With r²SCAN, we obtain for LiF in Fm-3m (in tension along [110], other stresses relaxed) an ε<sub>trans</sub> (⊥ load, ⊥ [001]) at ε<sub>axial</sub> = +1% of -0.1 %, an ε<sub>trans</sub> (⊥ load, ⊥ [001]) at ε<sub>axial</sub> = +2.5% of -0.2 %, an ε<sub>trans</sub> (⊥ load, ⊥ [001]) at ε<sub>axial</sub> = +5% of -0.3 %, an ε<sub>trans</sub> (⊥ load, ⊥ [001]) at ε<sub>axial</sub> = +7.5% of -0.3 %, an ε<sub>trans</sub> (⊥ load, ⊥ [001]) at ε<sub>axial</sub> = +10% of -0.2 % and an ε<sub>trans</sub> (⊥ load, ⊥ [001]) at ε<sub>axial</sub> = +12.5% of 0.0 %.
With r2SCAN on r2SCAN+rVV10 geometries, we obtain for a C atom (bonded to 3 H and Pt; C-Pt 2.04 Å; one of 2 alike) of intact adsorbed Pt(MeCp)Me3 on clean (10-10) surface of GaN (θ = 1.01 nm⁻²) (remark: partly dissociated, with a bond stretched by over 18%; at best metastable, as a reacted form is lower) a ground-state QTAIM charge of C of -0.07 e, a net Bader charge of the core-ionized carbon atom, core-hole charge included of -1.02 e, an increase in the adsorbate's Bader electron population with the core hole (an overestimate of the charge transfer) of 0.33 and a spread of the C 1s initial-state shifts across like atoms (highest minus lowest) of 0.17 eV.
Calculations on AlAs:Si (F-43m, N_Si = 6.8×10²⁰ cm⁻³, 3.12% of As sites) (regularly spaced neutral dopants, constrained to the pristine r2SCAN cell, no SO coupling) with TASK on r2SCAN geometries (remark: not checked against measurements) yield a depth of the Fermi level below the VBM of 0.114 eV and a distance of the Fermi level below the bottom of the conduction band of 2.414 eV.
With r²SCAN, we obtain for the point defect Ni<sub>Sn</sub> in rutile tin(IV) oxide (total spin moment of 3 μB in the -1 charge state and 2 μB in the -2 charge state) (remark: the spin is unsure; this method missed its lab check) a (-/2-) charge transition level above the VBM of 1.52 eV and a (-/2-) charge transition level below the CBM of 0.26 eV.
Calculations on a shorted capacitor of polar (Pca21) HfO2 (001) between Ti-ended TiN(111) electrodes (8 cation planes thick, rock-salt TiN strained to fit the film, abrupt single-domain model, polarization counted from cubic fluorite, with 1 O added for each outermost cation at its top interface, polarized away from the top interface) with r2SCAN+rVV10 (remark: not checked against measurements) yield a change in conduction band offset at the top electrode relative to the stoichiometric interface of 0.40 eV.
With HSE, we obtain for the Hf<sub>Y</sub>–Si<sub>Y</sub> complex in bixbyite yttrium(III) oxide (ground-state structure at each charge state q) (remark: the pair may not be bound; not checked against measurements) a lowest diagonal component of the elastic dipole tensor in its principal axes, for charge state +2 and a Fermi level at the valence band edge (positive if it swells the crystal) of -20.7 eV, a middle principal elastic dipole moment at charge +2, Fermi level at VBM (sign convention: positive expands the crystal) of -18.5 eV and a largest principal elastic dipole component, q = +2, Fermi level referenced to and set at the VBM (positive sign for lattice dilation) of -13.7 eV.
Calculations on the Mg<sub>Si</sub>–Si<sub>C</sub> complex in 4H-carborundum in P6<sub>3</sub>mc (4H polytype, charge +3, Cs symmetry, local vibrational mode: the 2nd highest of 4, mostly of atoms other than the defect's Si, in a phonon gap) with r²SCAN (remark: its lab check passed, but had no case like this) yield a change in harmonic vibrational frequency when carbon-13 replaces one carbon-12 atom 1.97 Å from the defect's silicon of -11.1 1/cm.
With GGA-PBEsol, we obtain for the band of the antisymmetric Al-O stretch of O bonded to three Al and Hf (mixed with the Al-O stretch of O bonded to three Al and Hf; Hf-O stretch of O bonded to three Al and Hf; the lower in wavenumber of 2 such; one mode per cell) at the reacting site before the step HfCl3* → HfCl2* + Cl* (earlier: HfCl4 dissociates at its bond to Cl) on pristine α-Al<sub>2</sub>O<sub>3</sub>(0001) (1.4 nm² surface cell) (remark: not checked against measurements; other bonds also changed, which the equation doesn't show; rough, from few k-points) an absolute IR intensity A per cell (E ∥ surface, both directions summed) of 220 km/mol.